DFT results

Compound & Symmetry & System & Theory & Remark & Result \\
\hline
m-HfO$_{2}$(010) clad between Pt(111) electrode layers & - & Pt atom (bonded to 9 Pt at 2.69 to 2.84 Å; 2.7 Å from the defect's centre; in the electrode's outer plane) at F on O's site (2.4 Å into the monoclinic HfO2(010) from the electrode's outer plane) in a stack & PBEsol ΔSCF on r2SCAN geometries & atoms' shifts narrowly missed their lab check; one small model of the interface & Pt 4f core-level shift (CLS) referenced to the same atom in the defect-free cell -0.42 eV; initial-state Pt 4f binding energy shift relative to the same atom in the defect-free structure -0.40 eV; screening part of the defect-induced Pt 4f core-level shift (same atom, with vs. without the defect) -0.02 eV \\
amorphous In-Ga-Zn-O (In:Ga:Zn = 1:1:2) & - & Zn atom (with a share of the trapped electrons; neighbours O at 2.03, 2.04 and 2.04 Å; nearest metal In at 2.77 Å; 2.45 Å from the defect) at interstitial H (charge -1; as a hydroxyl; nearest metals Zn at 2.4 Å, Zn at 2.4 Å, Zn at 2.5 Å, Zn at 2.8 Å and In at 2.9 Å) & r2SCAN & not checked against measurements; a learned potential made the glass; it may ionize in a larger cell; metals trap two of the electrons, and in HSE06 such forms are almost never as stable as charge +1; includes a lasting rearrangement of the glass; without the cell's charged background, about 0.2 eV higher per unit of positive charge; with the core hole its sign may differ & initial-state ΔBE(Zn 1s) vs. the Zn mean in the defect-free film 0.63 eV; Zn 1s binding energy shift without final-state effects, relative to the same atom in the absence of the defect 0.78 eV \\
wurtzite ZnO & P6$_{3}$mc, #186 & Ga–N complex (Ga$_\text{Zn}$–N$_\text{O}$), charge +1, spin 1/2, about Cs symmetry, nucleus: O with 4 Zn at 1.94 to 2.03 Å, 3.16 Å from the atom with the most spin & r2SCAN on HSE06 geometries & in a test radical the isotropic part was over 25% off the all-electron value & isotropic ¹⁷O HFCC -10.4 MHz; A$_{dip}$(¹⁷O) (A∥ = A$_{iso}$ + 2A_dip) -10.0 MHz \\
cubic Y2O3 & Ia-3 & Ca on Y's site next to Zr on Y's site, in its lowest form at each charge & r2SCAN & not checked against measurements & relaxation volume of the defect with charge 0 -5.3 Å3; minimum dE_f/dε over defect orientations for biaxial tensile strain in the (001) plane, charge state 0 43 meV/%; maximum dE_f/dε over defect orientations for biaxial tensile strain in the (001) plane, charge state 0 57 meV/%; minimum ∂E$_{form}$/∂ε over orientations, uniaxial tension along [110] with lateral relaxation, charge state 0 3 meV/%; strain derivative of the defect formation energy for uniaxial stress along [110] (tensile strain positive), charge state 0, maximum over defect orientations 35 meV/% \\